Computed values

hydroxylated α-Al₂O₃(0001) (15.3 bridging OH per nm²) with adsorbed COS (molecularly adsorbed at 0.73 per nm²) was studied in r2SCAN+rVV10, where its shortest H-bond distance r(H···S), surface O-H donor equals 2.65 Å, its maximum change in S–C bond length upon adsorption equals 0.004 Å and its maximum change in C–O bond length upon adsorption equals -0.002 Å. Me2S adsorbed on α-cristobalite SiO2(101) with 4.9 single silanols per nm² (molecularly adsorbed at 0.61 per nm²) was studied in r2SCAN+rVV10, where its shortest H-bond distance r(H···S), surface O-H donor equals 2.14 Å. H₂S adsorbed on amorphous Si₃N₄ (NH₂: 4.3 nm⁻², NH: 4.3 nm⁻²) (molecularly adsorbed at 0.86 per nm²) was studied in r2SCAN+rVV10 (remark: one small patch, and a learned potential made the glass; the surface is metastable, as it has a lower form), where its minimum H-bond length, adsorbate S-H···N (H···acceptor distance) equals 1.88 Å and its maximum change in S–H bond length upon adsorption equals 0.045 Å. Within r2SCAN+rVV10, BuNH2 adsorbed on Si(100)-(2×1), with one OH and one H on each dimer, and every OH on the same side of the row (molecularly adsorbed at 0.85 per nm²) is found to have a shortest H-bond distance r(H···N), surface O-H donor of 1.59 Å. Within r2SCAN+rVV10, EtSH adsorbed on GaN(0001), with NH2 on three in four of the top Ga atoms and NH3 on the rest (molecularly adsorbed at 0.95 per nm²) (remark: the slab has an unscreened polarization field) is found to have a minimum H-bond length, adsorbate S-H···N (H···acceptor distance) of 2.35 Å. WCl₅ on NH-terminated TiN(111), with 1 ML NH in the next-layer N sites (molecularly adsorbed at 1.08 per nm²) was studied in r2SCAN+rVV10 (remark: an idealized termination), where its shortest H-bond distance r(H···Cl), surface N-H donor equals 2.45 Å and its maximum change in W–Cl bond length upon adsorption equals 0.078 Å.